First-principles data

- Ti2W2C3 (space group R-3m): r²SCAN total magnetic moment per atom 0.00 Bohr magnetons per atom
- ZnNi15Si24 (space group P3m1): r²SCAN G-modulus 71 GPa, modulus of elasticity 187 GPa
- Ni2Sc7Te2 (space group Imm2): r2SCAN+rVV10 G-modulus 40 GPa, modulus of elasticity 104 GPa
- GaAsO2 (space group P6_3/mmc): r²SCAN G-modulus 70 GPa, modulus of elasticity 184 GPa
- Tl2CdGeTe4 (space group I-42m), (100) surface: r2SCAN+rVV10 surface energy per unit area 0.32 J/m^2
- beta-Sr2SiO4 (space group P21/c): G0W0 with the Bethe-Salpeter equation (from r2SCAN) theoretical optical gap E_opt from G_0W_0 plus the Bethe-Salpeter equation 6.84 eV, energy of the lowest-lying direct excitonic state at the G₀W₀+BSE level 6.87 eV, theoretical exciton binding energy E_b accounted for in the optical band gap 0.66 eV
- In3Y7N2 (space group I4/mmm): r2SCAN+rVV10 theoretical density 5.75 g/cm³, decomposition energy (negative if stable) 40 meV atom⁻¹, cohesive energy 5.07 eV per atom, DOS at the Fermi level 0.18 per eV per atom
- Ir2Ru (space group P-3m1), (01-11) face: r²SCAN WF 5.36 eV
- OsSc2Li (space group Fm-3m), (110) face: r2SCAN+rVV10 surface energy per unit area 1.76 J/m^2
- InNi2Er2 (space group P4/mbm): r²SCAN (remark: 4f moments left out) total magnetic moment per atom 0.00 Bohr magnetons per atom
- SnHf36Si17C18 (space group P-6m2): r²SCAN E_form -0.84 eV per atom
- PrTeSe2 (space group Cmcm): HSE06 (remark: 4f levels left out) theoretical bandgap 0.00 eV
- In6PtSr (space group P4/mmm): r2SCAN+rVV10 equilibrium crystal shape (ECS) elongation 1, flatness of the Wulff construction 1.17, dominant facet family's share of the equilibrium crystal shape (ECS) area 38 %, Wulff-shape surface energy Σγ_hkl A_hkl/ΣA_hkl 0.82 J/m^2, formation energy at a particle size of 5 nm -0.306 eV per atom, equilibrium crystal shape (ECS) sphericity Ψ 0.95
- Ga3AsTe2Se (space group Cm): r²SCAN electronic part of the relative permittivity at the r²SCAN level 10.40
- SrPd5 (space group P6/mmm): RPBE (remark: +1.09 eV on another face) difference in energy of adsorption (C minus O) at the GGA-RPBE level 1.765 eV
- IrNiZr (space group Imma), slab: large: RPBE (remark: −2.58 eV and −1.99 eV on other faces) O adsorption energy (RPBE) -1.66 eV